Calculated properties

The reaction [C2H3O2]* + HfCp(OMe)3 → OMe* + [C2H3O2]Hf(C5H5)(OMe)2 (HfCp(OMe)3 = (cyclopentadienyl)trimethoxohafnium) at a full inhibitor layer of acetic acid (bound by AcOH + OH* → C2H3O2* + H2O; 3.4 per nm²) on a-SiO2 with a surface OH coverage of 4.1 per nm² (1.45 nm² cell, gas at 10 Pa) was studied in transition-state theory on HSE06-D3(BJ)//r2SCAN+rVV10 (remark: not checked against measurements; one patch of a glass that a learned potential made; the slab has a lower form; with estimated vibrations), where its common logarithm of the forward reaction rate coefficient (per second, from the adsorbed state) at 250 °C equals 5.8.